Simulation summary

amorphous multicomponent oxide with In, Ga and Zn cations in a mole ratio of 1:2:1, O atom (neighbours Ga at 1.83 Å (which has 4 O), Ga at 1.86 Å (4 O), Zn at 2.02 Å (4 O)), undefected host, quenched structure no. 6, broadening width 1 eV, energies corrected to reproduce the experimental peak in ZnO by LAK with a full core hole on r²SCAN geometries (remark: not checked against measurements; a learned potential made the glass) -> O K-edge XANES peak height (absolute cross section, peak 1 of 3) 1.03 Mb, O K-edge XANES peak height (absolute cross section, 2nd of 3 peaks) 1.08 Mb, maximum cross-section of the 3rd of 3 peaks in the O K-edge absorption spectrum 0.85 Mb
a-InGaZnO4 at a low density of 4.75 g/cm³, O atom (neighbours Ga at 1.84 Å (which has 5 O), Ga at 1.87 Å (5 O), In at 2.09 Å (4 O)), undefected host, quenched structure no. 7, broadening width 1 eV, energies corrected to reproduce the experimental peak in ZnO by LAK with a full core hole on r²SCAN geometries (remark: not checked against measurements; a learned potential made the glass) -> O K-edge XANES peak height (absolute cross section, peak 1 of 3) 1.11 Mb, O K-edge XANES peak height (absolute cross section, 2nd of 3 peaks) 0.72 Mb, maximum cross-section of the 3rd of 3 peaks in the O K-edge absorption spectrum 0.55 Mb